Ac2 O6 Rh1 Zn1 (P21/c, no. 14) / DFT-r2SCAN / electric field gradient (EFG) Vzz at zinc nuclei 0.66 ×10²¹ V/m² / EFG asymmetry parameter η at the Zn site 0.74 / magnitude of CQ(Zn) 1.94 MHz / highest Zn NQR frequency 0.536 MHz / electric field gradient (EFG) Vzz at rhodium nuclei -17.9 ×10²¹ V/m² / EFG asymmetry parameter η at the Rh site 0.02
Cr1 Nb1 Ru1 Ta1 (F-43m, no. 216) / DFT-r2SCAN / E_f -0.20 eV per atom